First-principles data

formula; space group; system; experiment; functional; remark; computed E_gap [eV]
MgBi2Te4; R-3m; +1.2% shear strain between [0001] and [1-100]; -; r2SCAN+D3(BJ); -; 1.0
sodium palladium oxide (Na2PdO3); C2/m, #12; -; -; DFT-r2SCAN; -; 1.4
AlZr4InC2; P-6m2; -; -; DFT (LDA); -; 0.0
calcium palladium silver phosphide (Ca2PdAgP2); P-6m2, #187; -; -; MS1; -; 0.0
strontium copper silver telluride (SrCuAgTe2); I-4m2, #119; -; -; DFT-HSE06; -; 1.2
Al4GaP2As3; I-4m2, #119; +1.5% uniaxial strain along [110], other dimensions held; -; HISS; -; 2.4
GeSiC2; R3m, #160; -0.5% uniaxial strain along [0001]; -; DFT-HSE06; -; 1.2
gadolinium tin sulfide (GdSnS); P4/nmm, #129; -; -; MS-PBEl; -; 0.0
Ti5In intermetallic; P4/mmm, #123; -; -; DFT-HSE06; -; 0.0
MoPt2-type Ni2V; -; -1.6% biaxial strain in the (010) plane; -; AM05; -; 0.0
calcium lanthanum oxide (CaLa2O4); Fd-3m, #227; -; -; DFT (LDA); -; 3.7
Ca2La4CoNi3; Cm; -1% biaxial strain in the (001) plane; -; DFT-r2SCAN; -; 0.0
rubidium lead cadmium selenide (Rb2PbCd2Se4); C2/m, #12; +3% uniaxial strain along [010], other dimensions held; -; TASK; -; 2.6
Si3GeO8; Pmmm, #47; -; -; DFT-r2SCAN; -; 4.9
Pb3SnTi2O9; P4mm; -; -; mBEEF; -; 1.6
CdAs2; I4122; -1.5% uniaxial strain along [110]; unstrained CdAs2 (I4122): band gap = 1.0 eV (298 K); DFT-PBEsol; -; 0.2
aluminum tantalum oxide (AlTaO4); C2/m, #12; -; -; DFT-HSE06; -; 5.8
Si4GeSn3; P2, #3; +1.2% uniaxial strain along [001]; -; HSE12s; doubtful; 0.2
SnMgCuAgTe4; I-4, #82; +1% uniaxial strain along [001]; -; GW (G0W0 from HSE06); -; 0.9
BiSeI; P21/m; -; BiSeI (Pnma): optical gap = 1.32 eV (light polarised E perpendicular to c); r2SCAN+D4; -; 1.6
TiNBr; R-3m; -1% uniaxial strain along [11-20]; -; DD-RSH-CAM; -; 1.8
Cu2TlGaSe4; I-42m; -; -; LDA (VWN); -; 0.0
Sr6AsN; C2/m, #12; -; -; HISS; -; 0.0
Zr2WAu; Fm-3m; -; -; LDA (VWN); -; 0.0
ZnNa2GeS3Te; Cm, #8; -; -; DFT-HSE06; -; 1.8
2H-MoTe2; -; -; band gap = 1.0 eV (2H, bulk, indirect); DSH; -; 1.1
Ru2As3P; Pm; -; -; DFT-HSE06; -; 0.8
Ga2InTeSe2; P3m1, #156; -; -; HSE06+D3(BJ); -; 0.9
KLu2NbO6; R3; -; -; DD-RSH-CAM; -; 6.8
GaAl2BP4; P3m1; +1.5% biaxial strain in the (0001) plane; -; DFT-HSE06; -; 1.4
Pt2Cs4S2TeSe; Cm, #8; at 8 GPa; -; DD-PBE0; -; 2.1
GaAgCl3Br; P1, #1; -; -; HISS; -; 5.4